Calculated properties

scalar-relativistic ωB97M-V gives a neutral Li atom interacting with a neutral Ca atom in vacuum (lowest electronic state found, head-on collision, vs. center-of-mass energy) (remark: not checked against measurements) a distance of closest approach (at 1 eV) of 2.320 Å, a distance of closest approach (at 3 eV) of 1.780 Å, a distance of closest approach (at 10 eV) of 1.267 Å, a distance of closest approach (at 30 eV) of 0.959 Å, a distance of closest approach (at 100 eV) of 0.643 Å and a distance of closest approach (at 300 eV) of 0.4195 Å.

scalar-relativistic r2SCAN gives a neutral In atom interacting with a neutral Ta atom in vacuum (for the lowest-energy unrestricted determinant found) an expectation value of S² (1.5 Å apart) of 6.06, an expectation value of S² (1.6 Å apart) of 6.06, an expectation value of S² (1.8 Å apart) of 2.09, an expectation value of S² (2 Å apart) of 12.01, an expectation value of S² (2.2 Å apart) of 12.01 and an expectation value of S² (2.4 Å apart) of 12.01.

HISS predicts that the F-for-O substitution in amorphous In-Ga oxide with 3 In to every 1 Ga (O site originally coordinated by two Ga at 1.81 and 1.99 Å and one In at 2.10 Å) (remark: a learned potential made the glass; not checked against measurements; one site in one model) has a reaction energy of filling the O vacancy (negative if favourable) (from ½F2, charge 0 when empty and +1 when filled, Fermi level at the conduction band minimum) of -4.40 eV and a reaction energy of filling the O vacancy (negative if favourable) (from ½F2, charge +2 when empty and +1 when filled, Fermi level at the conduction band minimum) of -4.62 eV.

rev-vdW-DF2 predicts that the band of the symmetric Hf-Cl stretch of Cl bonded to Hf (one mode per cell) at the reacting site after the step C-H* + HfCl4 → C-HfCl3* + HCl on H-terminated diamond(111) (one H per surface C atom) (computational cell 0.9 nm² in area) (remark: the product may have lower forms; less sure, as it couples to atoms that were held) has a harmonic wavenumber of 367 cm-1.

harmonic transition-state theory on RPBE//rev-vdW-DF2 predicts that the reaction Mo(CH2CHCH2)Cp(CO)2* + H* → MoCp(CO)2* + CH3CHCH2* on Mo(111) (remark: the path may rise further; only an estimate, as no saddle converged) has a log10 of the forward rate constant in s⁻¹ (200 °C, per site at unit coverages) of 4.8, a log10 of the forward rate constant in s⁻¹ (300 °C, per site at unit coverages) of 6.4, a log10 of the forward rate constant in s⁻¹ (400 °C, per site at unit coverages) of 7.5 and a log10 of the backward rate constant in s⁻¹ (300 °C, per site at unit coverages) of -4.3.

PBEsol gives B2 TiRh (DFT-r2SCAN optimised crystal structure) (remark: the lattice has imaginary phonons at 295 K in one or more functionals) a mean Fermi velocity of 4.06 ×10⁵ m/s.

transition-state theory on RPBE with PBEsol's prefactor predicts that a single copper adatom on two pseudomorphic layers of Ni on Cu(100) (remark: not checked against measurements; the added element's arrangement is assumed; the prefactor is assumed, and may be tenfold off) has a rate per path of exchange with a surface atom (25 °C) of 0.0014 s⁻¹, a rate per path of exchange with a surface atom (100 °C) of 1.7 s⁻¹, a rate per path of exchange with a surface atom (250 °C) of 5900 s⁻¹ and a rate per path of exchange with a surface atom (400 °C) of 530000 s⁻¹.

harmonic transition-state theory on r2SCAN+rVV10//rev-vdW-DF2 predicts that the reaction CCN* → CN* + C* on Rh(211) (remark: the same calculation in rev-vdW-DF2 missed its lab check on barriers; the slab's lower magnetic state isn't used) has a log10 of the forward rate constant in s⁻¹ (200 °C) of 5.6, a log10 of the forward rate constant in s⁻¹ (300 °C) of 6.8, a log10 of the forward rate constant in s⁻¹ (400 °C) of 7.7 and a log10 of the backward rate constant in s⁻¹ (300 °C, per site at unit coverages) of -4.4.

transition-state theory on HSE06-D3(BJ)//r2SCAN+rVV10 predicts that the reaction Mo(CO)6 → Mo(CO)5* + CO at a full inhibitor layer of 2,2,6,6-tetramethyl-3,5-heptanedione (enol) (bound by Hthd + OH* → C11H19O2* + H2O; 1.8 per nm²), less one molecule per cell, on a-Al2O3 with a surface OH coverage of 7.2 per nm² (1.11 nm² supercell, gas pressure 10 Pa) (remark: not checked against measurements; one patch of a glass that a learned potential made; the slab has a lower form; with estimated vibrations) has a log10 of the net rate per site in s⁻¹, ignoring competing reactions (150 °C) of -6.9, a log10 of the net rate per site in s⁻¹, ignoring competing reactions (250 °C) of -5.7 and a log10 of the net rate per site in s⁻¹, ignoring competing reactions (350 °C) of -4.9.

scalar-relativistic r2SCAN gives a neutral Ta atom interacting with a neutral Pt atom in vacuum (stationary Ta atom bombarded by Pt at the stated lab energy, classical treatment, repulsive wall only, lowest state found) (remark: not checked against measurements) a nuclear stopping cross section (at 208 eV) of 539 eV Å², a nuclear stopping cross section (at 623 eV) of 1110 eV Å², a nuclear stopping cross section (at 2078 eV) of 2260 eV Å² and a nuclear stopping cross section (at 6234 eV) of 4010 eV Å².

r2SCAN predicts that Li/Hf co-substituted wurtzite GaN with cation-site fractions of 2.08% Li and 4.17% Hf (σ = 0, single SQS configuration, Ga45Hf2LiN48) (remark: not checked against measurements) has an electromechanical coupling kt² of 2.0 %.

one-shot HSE06 on r2SCAN+rVV10 orbitals and geometries predicts that a free-standing (111) slab of monoclinic (P21/c) HfO2 with 3 cation layers (4 × (O → 2 F) per face per cell, cell area 49 Å²) (remark: this method missed its lab check; the k-mesh can miss a band edge) has an ionisation energy (from the bulk band edge, mean of both faces) of 10.48 eV.

a collision-limit estimate on ωB97M(2)//PBE0-D3(BJ) predicts that the gas-phase reaction ZrCp2I2 → ZrCp2I + I (remark: not checked against measurements) has a log10 of an upper bound on the high-pressure rate constant in s⁻¹ (200 °C) of -15.1, a log10 of an upper bound on the high-pressure rate constant in s⁻¹ (300 °C) of -9.5 and a log10 of an upper bound on the high-pressure rate constant in s⁻¹ (400 °C) of -5.6.

r2SCAN predicts that a Ga atom (bonded to 6 O; 3.22 Å from the defect) at an O vacancy (charge +2; the missing O was bonded to 1 In and 2 Ga; nearest metals Ga at 1.8 Å, In at 2.3 Å, Ga at 2.7 Å, Ga at 2.8 Å and In at 3.2 Å) in a-InGaO (In:Ga = 1:1) (remark: not checked against measurements; a learned potential made the glass; includes a lasting rearrangement of the glass; without the cell's charged background, about 0.2 eV higher per unit of positive charge; with the core hole its sign may differ) has an initial-state Ga 1s binding-energy shift (relative to its element's mean in the defect-free film) of -0.04 eV and an initial-state Ga 1s binding-energy shift (relative to the same atom without the defect) of 0.05 eV.

LAK ΔSCF on r2SCAN geometries gives an O atom (of a hydroxyl; neighbours Zn at 2.07 Å (which has 5 O), Zn at 2.24 Å (4 O), In at 2.27 Å (6 O); H at 0.982 Å; 0.98 Å from the defect) at interstitial H (charge -1; as a hydroxyl; nearest metals Zn at 2.3 Å, Zn at 2.4 Å, Ga at 2.5 Å, Ga at 2.6 Å and In at 2.6 Å) in amorphous In-Ga-Zn-O (In:Ga:Zn = 3:1:1) (remark: a learned potential made the glass; it may ionize in a larger cell; metals trap two of the electrons, and in HSE06 such forms are almost never as stable as charge +1; without the cell's charged background, about 0.2 eV higher per unit of positive charge) a core-level O 1s binding-energy shift (relative to its element's mean in the defect-free film) of 1.57 eV.

r2SCAN+rVV10//rev-vdW-DF2 gives the reaction Al(C2H5)2Cl* → Al(C2H5)Cl* + C2H5* on Al/Co-terminated CoAl(110) (remark: the same calculation in rev-vdW-DF2 missed its lab check; the slab's lower magnetic state isn't used) an activation barrier from the adsorbed reactant of 0.01 eV and an energy of the transition state relative to the gas-phase reactant of -1.97 eV.